- CaLaSn2 (space group Amm2): PBEsol + spin-orbit coupling superconducting energy gap 0.018 meV, London penetration depth λ_L 94 nm, coherence length in the superconducting state 2600 nm, electronic heat capacity coefficient renormalised by electron-phonon coupling 9.6 mJ/(K² mol of formula units), N(E_F) for both spins 0.74 per eV per atom, unscreened plasma frequency 2.5 eV
- CsK₂Fe₃(P₂O₇)₂Cl (space group P1̄): r2SCAN+U (remark: without LO-TO splitting) top zone-centre optical mode 1254 cm-1
- Pd₇Se₄ (space group P2₁2₁2): r²SCAN temperature coefficient of resistance (TCR) at 300 K 0.35 % per K, electrical resistivity at 77 K 18 μΩ·cm, lowest 8 nm nanowire resistivity among the three axes at 300 K 91 μΩ·cm, current-weighted MFP at 300 K 3.3 nm, Drude lifetime τ_D at T = 300 K 9.9 fs, electronic part of the thermal conductivity at 300 K derived from the electrical resistivity via the W–F law 7.9 W/(m·K)
- Ba₄AsPO (space group Cmcm): r2SCAN+rVV10 and r2SCAN average ion-clamped dielectric constant 7.49
- Ba₃Mg₂Sb₄ (space group C2/m), n-type carriers: HSE06 + spin-orbit coupling thermoelectric power at 300 K and a carrier density of 1e+18 cm⁻³ -20 μV K⁻¹, thermoelectric power at 300 K and a carrier density of 1e+19 cm⁻³ -37 μV K⁻¹, thermoelectric power at 300 K and a carrier density of 1e+20 cm⁻³ -81 μV K⁻¹
- PbHfS3 (space group Pnma), at 600 K: r2SCAN+rVV10 median free path ℓ of the phonons that carry heat 6.2 nm, median group velocity v_g of the heat carriers 1.5 km/s, thermal-conductivity-weighted median phonon lifetime 4.4 ps
- InSe₂ (space group C2/m), free holes: HSE06 + spin-orbit coupling thermoelectric power at 900 K and a carrier density of 1e+18 cm⁻³ 506 μV K⁻¹, thermoelectric power at 900 K and a carrier density of 1e+19 cm⁻³ 464 μV K⁻¹, thermoelectric power at 900 K and a carrier density of 1e+20 cm⁻³ 271 μV K⁻¹, thermoelectric power at 900 K and a carrier density of 1e+21 cm⁻³ 107 μV K⁻¹
- TaFeSi (space group Pnma): r²SCAN α_V/3 at 300 K 6.9 10⁻⁶/K, mean coefficient of linear thermal expansion from 300 to 1000 K 7.5 10⁻⁶/K, fully quasi-harmonic thermal expansion coefficient at 300 K 7.1 10⁻⁶/K, electronic contribution to the thermal expansion coefficient -0.1 10⁻⁶/K, average Gruneisen parameter at 300 K 1.49, thermal pressure coefficient at 300 K 4.0 MPa/K
- Y₂Ga₂Te (space group R3̄m): r²SCAN ħω_p,a 2.4 eV, plasma frequency ω_p along c 2.4 eV
- SnB₄O₇ (space group Pmn2₁): r²SCAN √⟨u_a²⟩ of O at 298 K 0.062 Å, u_rms(O) along b at 298 K 0.066 Å, root-mean-square displacement of oxygen along the c axis at 298 K 0.063 Å
- ZnSn(BO₃)₂ (space group R3̄): r²SCAN phonon free energy F_ph(50 K) 100 meV atom⁻¹, phonon free energy F_ph(100 K) 99 meV atom⁻¹, phonon free energy F_ph(200 K) 93 meV atom⁻¹, phonon free energy F_ph(298 K) 81 meV atom⁻¹, phonon free energy F_ph(600 K) 14 meV atom⁻¹, phonon free energy F_ph(1000 K) -124 meV atom⁻¹
- Ba2PtHfO6 (space group Fm-3m), holes: r2SCAN + spin-orbit coupling peak thermoelectric power factor per relaxation time at 300 K 16 ×10¹⁰ W/(m K² s), peak thermoelectric power factor per relaxation time at 600 K 29 ×10¹⁰ W/(m K² s), peak thermoelectric power factor per relaxation time at 900 K 33 ×10¹⁰ W/(m K² s)
- Gd₂W₃O₁₂ (space group Pbcn): r2SCAN and HSE06 electronic dielectric constant 2.59, ionic dielectric constant ε_ion 3.73, optical refractive index 1.61, birefringence 0.019, normal-incidence reflectance below the band gap 0.054, electronic polarisability 30.7 Å³ per formula unit
- Sr₂MgSnO₅ (space group Cmc2₁): r²SCAN maximum squared thickness-shear coupling factor 10.7 %, largest thin-film piezoelectric coefficient e_31,f 0.75 C/m2, maximum energy harvesting figure of merit 4.5 GPa
- W₃Mo (space group I4/mmm): PBEsol + spin-orbit coupling superconducting transition temperature for μ* = 0.10 0.00 K, superconducting transition temperature for μ* = 0.16 0.00 K
- Ba₄Si₂Te₅Se₃ (space group P1): r2SCAN+rVV10 and r2SCAN (remark: signs depend on the cell's orientation) piezoelectric stress coefficient e31 0.00 C/m2, piezoelectric stress coefficient e32 -0.01 C/m2, piezoelectric stress coefficient e33 -0.05 C/m2, piezoelectric stress coefficient e34 0.00 C/m2, piezoelectric stress coefficient e35 0.05 C/m2, piezoelectric stress coefficient e36 0.01 C/m2